[DD-RSH-CAM] beta-silicon nitride, iron dopant on a silicon site (FeSi): distance from the Fe atom to its nearest neighbour, N (charge +2) = 1.86 Å, displacement of the Fe atom from the lattice site (charge +2) = 0.08 Å, distance from the Fe atom to its nearest neighbour, N (charge +1) = 1.86 Å, displacement of the Fe atom from the lattice site (charge +1) = 0.10 Å, distance from the Fe atom to its nearest neighbour, N (charge 0) = 1.88 Å, displacement of the Fe atom from the lattice site (charge 0) = 0.09 Å
[DD-RSH-CAM] Al7ScN8 (space group Cm), iron dopant on a scandium site (FeSc), an ordered alloy: distance from the Fe atom to its nearest neighbour, N (charge +2) = 1.87 Å, displacement of the Fe atom from the lattice site (charge +2) = 0.04 Å, distance from the Fe atom to its nearest neighbour, N (charge +1) = 1.91 Å, displacement of the Fe atom from the lattice site (charge +1) = 0.01 Å, distance from the Fe atom to its nearest neighbour, N (charge 0) = 1.95 Å, displacement of the Fe atom from the lattice site (charge 0) = 0.04 Å
[DFT-HSE06] h-boron nitride, iron dopant on a boron site (FeB): distance from the Fe atom to its nearest neighbour, N (charge -2) = 1.93 Å, displacement of the Fe atom from the lattice site (charge -2) = 1.44 Å
[DFT-HSE06] wurtzite indium nitride, iron interstitial defect (Fe_i) (remark: this charge state isn't settled): distance from the Fe atom to its nearest neighbour, N (charge +2) = 1.96 Å
[DFT-r2SCAN] disilicon dinitride oxide (Si2ON2) (space group Cmc21), iron interstitial defect (Fe_i): distance from the Fe atom to its nearest neighbour, N (charge -1) = 1.99 Å, distance from the Fe atom to its nearest neighbour, N (charge -2) = 1.99 Å, distance from the Fe atom to its nearest neighbour, N (charge -3) = 2.02 Å
[DFT-HSE06] Al7InN8 (space group Cm), iron dopant on an aluminum site (FeAl), an ordered alloy, on the 2a site with 4 N neighbours at a mean 1.91 Å: distance from the Fe atom to its nearest neighbour, N (charge +1) = 1.89 Å, displacement of the Fe atom from the lattice site (charge +1) = 0.01 Å, distance from the Fe atom to its nearest neighbour, N (charge 0) = 1.95 Å, displacement of the Fe atom from the lattice site (charge 0) = 0.01 Å, distance from the Fe atom to its nearest neighbour, N (charge -1) = 2.04 Å, displacement of the Fe atom from the lattice site (charge -1) = 0.02 Å